| crystal | case | method | remark | result |
|---|---|---|---|---|
| oxygen vacancy with 2 incorporated hydrogen atoms near the interface of amorphous HfO2 on amorphous InGa3Zn2O8 | at a depth of 2.0 Å in amorphous HfO2 from interface 1 | DFT-HSE06 | one site in one model | net spin polarization N↑ − N↓ in charge state 0 0.00 μB |
| O-vacancy defect near the interface of an amorphous Al2O3 film on amorphous InGaZnO4 | within a-Al2O3, 5.1 Å beyond interface 2, first shell of 3 Al | DFT-HSE06 | one site in one model | net spin polarization N↑ − N↓ in charge state 0 0.00 μB; shortest Al–Al internuclear distance across the vacancy with defect charge q = 0 2.56 Å |
| ruthenium adatom on a free-standing trigonal-prismatic (2H) WS2 monolayer | - | DFT-HSE06 | such sites, shapes and spins missed their lab check | total spin magnetization for charge state +1 3 μB; nearest-neighbour Ru–S distance in charge state +1 2.37 Å; h_Ru above the outer atomic plane (q = +1) 1.45 Å; Bader partial charge on the Ru atom, cell charge +1 0.59 e; total spin magnetization for charge state 0 2 μB; nearest-neighbour Ru–S distance in charge state 0 2.27 Å |
| a vacancy of Se in free-standing monolayer 1T-HfSe2 | - | DFT-HSE06 | such sites, shapes and spins missed their lab check | total spin magnetization for charge state +2 0.0 μB |
| O-vacancy defect near the interface of an amorphous SiO2 film on amorphous InGaZnO4 | d = 0.7 Å from interface 2 into a-InGaZnO4, first shell 1 In / 1 Si / 1 Zn | DFT-HSE06 | one site in one model | net spin polarization N↑ − N↓ in charge state 0 0.00 μB; min. Si-In distance across vacancy (charge state 0) 2.72 Å |
| indium vacancy with 2 incorporated hydrogen atoms near the interface of amorphous HfO2 on amorphous In3GaZn2O8 | at a depth of 3.2 Å in amorphous In3GaZn2O8 from interface 1 | DFT-HSE06 | one site in one model | net spin polarization N↑ − N↓ in charge state 0 1 μB; largest local magnetic moment by Hirshfeld analysis, on O, charge state 0 0.72 μB |
| a Si vacancy near the interface of SiO2 on the polar faces of 4H-SiC | 0.7 Å into the 4H-SiC from interface 1, the Si face, (0001), of 4H-SiC against SiO2, at a site bonded to 3 C + 1 O | DFT-HSE06 | one site in one model; the defect moves or rebonds away from this site | net spin polarization N↑ − N↓ in charge state +2 0.00 μB; min. O-C distance across vacancy (charge state +2) 1.30 Å |
| P_S point defect in suspended monolayer 1T-HfS2 | - | DFT-HSE06 | such sites, shapes and spins missed their lab check | total spin magnetization for charge state +2 1 μB; nearest-neighbour P–S distance in charge state +2 2.21 Å; Bader partial charge on the P atom, cell charge +2 -0.31 e; total spin magnetization for charge state +1 0.0 μB; nearest-neighbour P–S distance in charge state +1 2.30 Å; Bader partial charge on the P atom, cell charge +1 -0.68 e |
| N DB (two Si backbonds) + F near the Si4O5N2/Si(001) interface | at a depth of 3.7 Å in amorphous Si4O5N2 from interface 2 | DFT-HSE06 | one site in one model | net spin polarization N↑ − N↓ in charge state 0 0.00 μB; shortest bond length of the F atom, to N, charge state 0 1.43 Å; q_IAO(F), charge state 0 -0.24 e |
| oxygen vacancy near the interface of (0001)-oriented Al0.25Ga0.75N with Al2O3 | 3.2 Å into amorphous Al2O3 from interface 2 (N face, (000-1), of Al0.25Ga0.75N), site bonded to 3 Al | DFT-HSE06 | one site in one model | net spin polarization N↑ − N↓ in charge state +1 1 μB; shortest Al–Al internuclear distance across the vacancy with defect charge q = +1 3.37 Å; largest local magnetic moment by Hirshfeld analysis, on Al, charge state +1 0.42 μB |
| tin adatom on a free-standing trigonal-prismatic (2H) MoTe2 monolayer | - | DFT-HSE06 | such sites, shapes and spins missed their lab check | total spin magnetization for charge state +2 0.0 μB; nearest-neighbour Sn–Te distance in charge state +2 2.90 Å; h_Sn above the outer atomic plane (q = +2) 1.91 Å; Bader partial charge on the Sn atom, cell charge +2 0.84 e; total spin magnetization for charge state +1 1 μB; nearest-neighbour Sn–Te distance in charge state +1 2.97 Å |
| O-vacancy defect near the interface of an amorphous ZrO2 film on amorphous Al2O3 | 1.1 Å deep in the a-Al2O3 layer measured from interface 2, bonded to 2 Al and 1 Zr | DFT-HSE06 | one site in one model | net spin polarization N↑ − N↓ in charge state +2 0.00 μB; shortest Al–Al internuclear distance across the vacancy with defect charge q = +2 2.99 Å |
| O-vacancy defect near the interface of an amorphous Al2O3 film on amorphous InGa3Zn2O8 | 2.8 Å deep in the a-InGa3Zn2O8 layer measured from interface 2, bonded to 3 Ga and 1 Zn | DFT-HSE06 | one site in one model | net spin polarization N↑ − N↓ in charge state 0 0.00 μB; shortest Ga–Ga internuclear distance across the vacancy with defect charge q = 0 2.65 Å |
| trivalent Si center back-bonded to two Si atoms and one O atom near the Si(001)/Al2O3 interface | in the silicon layer, 0.6 Å away from interface 2 with Al2O3, bottom (001) face | DFT-HSE06 | one site in one model | net spin polarization N↑ − N↓ in charge state 0 1 μB; shortest bond length of the Si atom, to O, charge state 0 1.659 Å; q_IAO(Si), charge state 0 0.51 e; largest local magnetic moment by Hirshfeld analysis, on Si, charge state 0 0.54 μB |
| O-vacancy defect near the interface of an amorphous Al2O3 film on amorphous SiO2 | 0.1 Å deep in the a-SiO2 layer measured from interface 2, bonded to 1 Al and 1 Si | DFT-HSE06 | one site in one model | net spin polarization N↑ − N↓ in charge state +2 0.00 μB; min. Si-Al distance across vacancy (charge state +2) 3.88 Å |
| Bi single atom + V_Se(top) in free-standing 1T-PtSe2 monolayer | at the highest point of the minimum-energy path through the sheet | r2SCAN+rVV10 | - | spin moment of the whole cell (N↑ − N↓) 1 μB |